First-principles data

- NbRu7 (space group P-6m2): DFT-r2SCAN DOS within ~0.2 eV of E_F 0.842 states/eV per atom
- Sb₂S₂Se (space group R-3m): r²SCAN+D3(BJ) electron effective mass 0.20 m_e
- YCuMnGe2 (space group I-4m2): DFT-HSE06 (remark: doubtful; without LO-TO splitting) highest-frequency Γ mode without LO–TO splitting 258 cm-1
- YLiCl₄ (space group C2/m), ε_[010] = +2%, uniaxial: DFT (LDA) computed lowest direct bandgap 3.785 eV